| Compound | Space group | Theory | Result | expt. |
|---|---|---|---|---|
| LiZn2BO4 | Pnma | DFT (r2SCAN) | theoretical density 4.57 g cm⁻³; energy above the convex hull of competing phases 28 meV per atom; cohesive energy of the solid 4.83 eV/atom | - |
| Sn2Ta2O7 | Cc | DFT (r2SCAN) | theoretical density 7.71 g cm⁻³; cohesive energy of the solid 6.26 eV/atom | Sn2Ta2O7 (sukulaite, Fd-3m): density = 8.33 g/cm³ (synthetic) |
| Na2LiNb3O9 | P3c1 | DFT (r2SCAN) | theoretical density 4.53 g cm⁻³; energy above the convex hull of competing phases 15 meV per atom; cohesive energy of the solid 5.98 eV/atom | - |
| In2ZrBr3Cl3 | R3 | r2SCAN+rVV10 | theoretical density 4.14 g cm⁻³; cohesive energy of the solid 3.65 eV/atom | - |
| KBaCoF6 | F-43m | r2SCAN+U | theoretical density 4.50 g cm⁻³; energy above the convex hull of competing phases -10 meV per atom | - |
| HfCuGeAs | P4/nmm | DFT (r2SCAN) | theoretical density 9.89 g cm⁻³; energy above the convex hull of competing phases 19 meV per atom; cohesive energy of the solid 4.81 eV/atom; N(EF) 0.13 per eV per atom | - |
| barium metasilicate | P2_12_12_1 | DFT (r2SCAN) | theoretical density 4.41 g cm⁻³; energy above the convex hull of competing phases 15 meV per atom; cohesive energy of the solid 6.27 eV/atom | density = 4.399 g/cm³ (orthorhombic, 298 K) |
| CoRu2Ga3Ge2 | P-1 | DFT (r2SCAN) | theoretical density 8.82 g cm⁻³; energy above the convex hull of competing phases 45 meV per atom; cohesive energy of the solid 4.48 eV/atom | - |
| NdTbO3 | P3m1 | DFT (r2SCAN) | theoretical density 7.98 g cm⁻³; energy above the convex hull of competing phases 34 meV per atom | - |
| LuMgIn2 | Cmcm | DFT (r2SCAN) | theoretical density 7.68 g cm⁻³; energy above the convex hull of competing phases 57 meV per atom; cohesive energy of the solid 3.09 eV/atom; N(EF) 0.35 per eV per atom | - |
| LiV4N5 | C2/m | DFT-PBEsol | theoretical density 5.64 g cm⁻³; N(EF) 0.50 per eV per atom | - |
| NiPtCuAl | P4/nmm | DFT (r2SCAN) | theoretical density 11.31 g cm⁻³; energy above the convex hull of competing phases 34 meV per atom; cohesive energy of the solid 5.00 eV/atom; N(EF) 0.28 per eV per atom | - |
| Ba2MgSi | P4/mmm | DFT (r2SCAN) | theoretical density 3.66 g cm⁻³; cohesive energy of the solid 2.93 eV/atom; N(EF) 0.424 per eV per atom | - |
| double perovskite Ba2MgTeO6 | - | DFT (r2SCAN) | theoretical density 6.44 g cm⁻³; energy above the convex hull of competing phases -77 meV per atom; cohesive energy of the solid 5.03 eV/atom | - |
| Cu3Au-type TiIr3 | - | DFT (r2SCAN) | theoretical density 18.09 g cm⁻³; energy above the convex hull of competing phases -106 meV per atom; N(EF) 0.67 per eV per atom | - |
| CaAu4Cd2 | I4/mmm | r2SCAN+rVV10 | theoretical density 12.53 g cm⁻³; energy above the convex hull of competing phases -18 meV per atom; cohesive energy of the solid 3.35 eV/atom; N(EF) 0.27 per eV per atom | - |